Simulation summary

| compound | space group | system | method | density of states N(E) averaged over approximately EF ± 0.2 eV [states/eV per atom] |
|---|---|---|---|---|
| InSc₂YN | No. 123 | +3% biaxial strain in the (100) plane, other dimensions held | r²SCAN+rVV10 | 0.529 |